First-principles data

compound	space group	system	functional	remark	vacuum work function [eV]	expt.
Ta3In	-	(110)-cut slab, about 7 Å thick, with Cd for the outermost In	r2SCAN meta-GGA	-	4.76	-
CaMgYZn (110) surface	P4mm, #99	12.6 Å film	SCAN+rVV10	-	3.26	-
Ti5Sb3 (101) surface	I4/mcm, #140	12.0 Å film	DFT-LDA	-	3.96	-
Ta4Al2CN (11-20) surface	P-3m1, #164	6.0 Å film	DFT (PBEsol)	-	3.87	-
TiPd7Cu4 (10-10) surface	P-3m1, #164	7.4 Å film	r2SCAN meta-GGA	-	4.94	-
HfNi2B2 (100) surface	I4/mmm, #139	10.2 Å film	HSE06 hybrid DFT	-	4.34	-
La3Pd2Si2N3 (100) surface	I4/mmm, #139	7.7 Å film	DFT (PBEsol)	-	2.88	-
PdNi	-	(11-20)-cut slab, about 8 Å thick, with Fe for the outermost Pd	r2SCAN meta-GGA	-	3.92	-
Y2Zn6Ge3 (10-10) surface	P-62m, #189	12.9 Å film	vdW-DF-cx	-	3.53	-
CoPtGe4 (11-20) surface	R-3m, #166	6.1 Å film	BEEF-vdW	-	4.82	-
BaMgAu2Al2	P-3m1	(11-20) surface, 6.7 Å film	DFT (PBEsol)	-	3.73	-
InSe2	-	neutral Se-on-In antisite in a sheet, 24-atom cell	r2SCAN meta-GGA	doubtful	5.85	-
NiAuSnSb (11-20) surface	P3m1, #156	6.2 Å film	r2SCAN meta-GGA	-	4.67	-
tungsten hemicarbide (11-20) surface	P-31m, #162	10.4 Å film	DFT (PBEsol)	-	3.91	W2C (phase not stated): work function 3.85 eV (polycrystal, carburised W wire, phase presumed W2C, Richardson constant A = 0.35 A/cm2/K2, thermionic emission)
VHf2NbC4 (010) surface	C2/m, #12	6.3 Å film	HSEsol	-	3.56	-
ZrCoNiSn (110) surface	F-43m, #216	4.4 Å film	HSE06 hybrid DFT	-	3.83	-